Simulation summary

formula & symmetry & method & result \\
\hline
MgCuAu2 & Fm-3m, #225 & DFT (r2SCAN) & second-order elastic constant C11 121 GPa; second-order elastic constant C12 120 GPa; second-order elastic constant C44 62.6 GPa \\
TbIr2B2 & Fddd & DFT (r2SCAN) & imaginary part of the dielectric constant due to interband transitions at 0.5 eV 43; imaginary part of the dielectric constant due to interband transitions at 0.75 eV 22; imaginary part of the dielectric constant due to interband transitions at 1 eV 16; imaginary part of the dielectric constant due to interband transitions at 1.25 eV 12; imaginary part of the dielectric constant due to interband transitions at 1.5 eV 9.0; imaginary part of the dielectric constant due to interband transitions at 2 eV 10 \\
Ca2RhIrSn4 & Amm2 & DFT (r2SCAN) & imaginary part of the dielectric constant due to interband transitions at 0.5 eV 47; imaginary part of the dielectric constant due to interband transitions at 0.75 eV 28; imaginary part of the dielectric constant due to interband transitions at 1 eV 18; imaginary part of the dielectric constant due to interband transitions at 1.25 eV 23; imaginary part of the dielectric constant due to interband transitions at 1.5 eV 18; imaginary part of the dielectric constant due to interband transitions at 2 eV 14 \\
Rb2CdBr4 & P21/m, #11 & r2SCAN+rVV10 & average Bader volume of Rb 29.3 Å^3; average Bader volume of Cd 20.6 Å^3; average Bader volume of Br 43.6 Å^3 \\